At the DFT-PBEsol level, the (110) TiW2Mn surface in No. 216 (8.6 Å film) shows a mean density of states in a window of roughly ±0.2 eV centred on EF of 0.939 states/eV per atom, a spin polarisation in the vicinity of the Fermi level of -11.34 % and a largest on-site spin moment of 2.013 μ_B.
According to DFT-r2SCAN, SrTaIr in P4/nmm has a mean density of states in a window of roughly ±0.2 eV centred on EF of 0.675 states/eV per atom.